{"formula": "gas-phase dissociative electron attachment e⁻ + V(NtBu)H3 → V(NtBu)H2⁻ + H", "xc": "CCSD(T)//ωB97X-D3(BJ)", "remark": "not checked against measurements; some of this molecule's thresholds have a large triples correction", "thermochemical threshold E_th(0 K) [eV]": 1.05}
{"formula": "rutile germanium dioxide", "case": "Si_Ge-Ga_Ge associate, charge -1, atom: Si with 6 O at 1.75 to 1.86 Å, part of the defect", "xc": "HSE06 ΔSCF on r²SCAN geometries", "remark": "such values missed their lab check; the frozen core may make Si's shifts 10 to 20% too large", "Si 2p XPS chemical shift vs. Si on the Ge site (q = 0) [eV]": -0.49}
{"formula": "otherwise clean InSb(110)", "case": "reaction CH3* → CH3(g) (desorption of a radical) at a surface In atom, a neighbouring Sb bears nothing, 1.80 nm² cell", "xc": "HSE06-D3(BJ)//r²SCAN+rVV10", "remark": "not checked against measurements", "desorption reaction energy [eV]": 1.27}
{"formula": "Si(100)-(2×1), with one OH and one H on each dimer, and every OH on the same side of the row", "case": "C atom (in a molecule with no bond to the surface; bonded to H and 2 N; C-N 1.32 to 1.35 Å) of intact adsorbed 1,2,4-triazole, coverage 0.85 per nm²", "xc": "r²SCAN+rVV10", "remark": "the surface is metastable, as it has a lower form", "C-H bond distance [angstrom]": 1.08, "height h above the top non-H atom of the adsorbate-free slab [angstrom]": 2.1}
{"formula": "tetragonal Al2SbAs", "sg": "#115", "case": "vanadium-on-Al substitution, atomically ordered alloy", "xc": "r²SCAN+rVV10 with HSE06 band edges", "remark": "spin-orbit coupling matters here, and is left out; less sure for a partly filled d or f shell; this method missed its lab check", "(0/−) level relative to the valence band maximum [eV]": 1.19, "(0/−) level's depth below the conduction band minimum [eV]": 0.14}
{"formula": "reactant complex of the gas-phase protolysis Hf(N(CH3)2)3Cp + CH3OH → Hf(N(CH3)2)3(CH3O) + CpH", "case": "calculated as a singlet", "xc": "PW6B95-D3(BJ)//ωB97X-D3(BJ)", "remark": "not checked against measurements", "relative enthalpy at 298 K (vs. separated reactants) [kJ mol⁻¹]": -28.0}
{"formula": "the reaction SiCl4* → SiCl3* + Cl* on Si-terminated NbSi2(10-12) precovered with 6.5 CH3 per nm²", "case": "1.53 nm² cell", "xc": "harmonic transition-state theory on RPBE//rev-vdW-DF2", "remark": "the surface itself rearranges; the barrier may be too high, as the path starts above the reactants' lowest state; may include a further rebuilding of the surface; the barrier may be too low, as DFT didn't follow the whole path; may be too fast, as any rise to the separated fragments isn't counted; the reactant is unbound in this method, so this means little", "log10(k_f/s⁻¹) at 200 °C": -7.1, "log10(k_f/s⁻¹) at 300 °C": -3.6, "log10(k_f/s⁻¹) at 400 °C": -1.0}
{"formula": "amorphous indium gallium zinc oxide with an atomic ratio of In:Ga:Zn = 3:2:1", "case": "In atom (bonded to 6 O; 3.85 Å from the defect) at an O vacancy (charge 0; the missing O was bonded to 1 Ga and 3 Zn; nearest metals Zn at 1.6 Å, Ga at 1.7 Å, Zn at 2.3 Å, Zn at 2.5 Å and In at 3.2 Å)", "xc": "LAK on r²SCAN geometries", "remark": "such values missed their lab check, which had only other elements; a learned potential made the glass", "¹¹⁵In quadrupolar coupling constant C_Q [MHz]": 179}